Simulation summary

Crystal, Space group, Case, Theory, Result
AlB5P6, Amm2, -, GFN1-xTB (tight binding), volume 17.6 Å³ per atom
ordered PbZr0.5Ti0.5O3, "P4mm, tetragonal", -, DFT (r2SCAN), volume 13.8 Å³ per atom
L21 LuAu2In, -, -, LDA+SOC, density of states within about 0.2 eV of the Fermi level 0.397 states/eV per atom; mean Fermi velocity 8.682 10⁵ m/s
NbAsI, Cm, -3% uniaxial strain along [100], DFT (PBE), "density of states within about 0.2 eV of the Fermi level 0.592 states/eV per atom; energy relative to the unstrained cell 2.744 meV/atom; uniaxial stress, positive in tension 0.023 GPa"
PtNi3, R-3m, no spin, DFT (PBEsol), lattice constant a 2.599 Å; lattice constant c 48.44 Å; density 13.05 g/cm³; mean distance to the nearest neighbour 2.460 Å
CuAlTe2, -, "freestanding sheet, uniaxial strain εyy = +3%, y in-plane and ⊥ shortest lattice vector", DFT (PBEsol), mean electron effective mass 0.20 electron masses
MoS2, -, sheet, revPBE, computed smallest direct gap 1.634 eV
Al2B2N3Sb, "P-6m2, hexagonal", -, LAK, density of states within about 0.2 eV of the Fermi level 0.457 states/eV per atom